First-principles data

We ran DFT-HSE06 on Ti₂ZrHfC₂N₂ (C2/m) (remark: doubtful: it includes the strain energy of another functional's geometry) and found that its alloy formation enthalpy from the R-3m parent compounds HfTi₃C₂N₂ and HfZr₃C₂N₂ is 44.45 meV/atom.